Calculated properties

We ran SG4 on La<sub>2</sub>AgGa (space group #225) (on the lattice of La2AgSi) and found that its D(E) averaged from about 0.2 eV below to about 0.2 eV above E<sub>F</sub> is 1.086 states/eV per atom, its average Fermi velocity is 3.002 10⁵ m/s, its polycrystalline shear modulus in the Voigt-Reuss-Hill approximation is 15.21 GPa, its Hill Young's modulus E<sub>H</sub> is 42.28 GPa, its elastic stiffness c11 is 70.59 GPa and its elastic stiffness c12 is 60.83 GPa. We ran r²SCAN+D3(BJ) on Mo<sub>3</sub>Pt<sub>5</sub> (space group #65) and found that its D(E) averaged from about 0.2 eV below to about 0.2 eV above E<sub>F</sub> is 1.007 states/eV per atom and its energy difference ΔE with respect to the P4/mmm phase is 116.3 meV per atom. When PdNi<sub>5</sub>B<sub>2</sub> (space group #71) is calculated with HSE06, the D(E) averaged from about 0.2 eV below to about 0.2 eV above E<sub>F</sub> is 0.314 states/eV per atom. When TiMnRh2 (space group P4/mmm) is calculated with r²SCAN+SOC (remark: not the ground state), the D(E) averaged from about 0.2 eV below to about 0.2 eV above E<sub>F</sub> is 0.404 states/eV per atom, the maximum local spin moment is 3.912 μ_B and the maximum absolute site-resolved orbital moment m<sub>orb</sub> is 0.019 μ_B. When cobalt monoboride (space group #62) (+1.5% biaxial strain in the (100) plane) is calculated with r²SCAN, the D(E) averaged from about 0.2 eV below to about 0.2 eV above E<sub>F</sub> is 0.165 states/eV per atom, the strain energy E<sub>s</sub> is 5.402 meV per atom and the avg. in-plane stress (+ = tension) is 7.849 GPa. When Zr4C (space group Pm-3m) is calculated with LDA (VWN), the D(E) averaged from about 0.2 eV below to about 0.2 eV above E<sub>F</sub> is 1.207 states/eV per atom. When Y<sub>2</sub>WMoSi<sub>2</sub>C (space group #8) (+2% uniaxial strain along [001], other dimensions held) is calculated with r²SCAN, the D(E) averaged from about 0.2 eV below to about 0.2 eV above E<sub>F</sub> is 0.246 states/eV per atom, the strain energy E<sub>s</sub> is 4.890 meV per atom and the uniaxial tensile stress (negative in compression) is 4.435 GPa. When Y<sub>2</sub>VCo<sub>2</sub> (space group #71) is calculated with vdW-DF-cx, the D(E) averaged from about 0.2 eV below to about 0.2 eV above E<sub>F</sub> is 1.171 states/eV per atom. When Ge<sub>2</sub>C<sub>3</sub> (space group #44) is calculated with r²SCAN-L, the D(E) averaged from about 0.2 eV below to about 0.2 eV above E<sub>F</sub> is 0.147 states/eV per atom. When Ta<sub>5</sub>VCr<sub>2</sub> (space group #139) (+1.5% biaxial strain in the (110) plane) is calculated with GGA-PBEsol, the D(E) averaged from about 0.2 eV below to about 0.2 eV above E<sub>F</sub> is 1.286 states/eV per atom, the strain energy E<sub>s</sub> is 5.269 meV per atom and the avg. in-plane stress (+ = tension) is 3.516 GPa. We ran GGA-PBEsol on LaAu2CdGa2 (space group P-3m1) (+3% uniaxial strain along [0001], other dimensions held) and found that its D(E) averaged from about 0.2 eV below to about 0.2 eV above E<sub>F</sub> is 0.505 states/eV per atom and its uniaxial tensile stress (negative in compression) is 2.792 GPa. We ran rVV10 on Hf2VS5Te (space group P3m1) (on the lattice of Hf2TaS5Te) and found that its D(E) averaged from about 0.2 eV below to about 0.2 eV above E<sub>F</sub> is 0.388 states/eV per atom, its near-E<sub>F</sub> spin polarization is 73.01 % and its maximum local spin moment is 1.257 μ_B.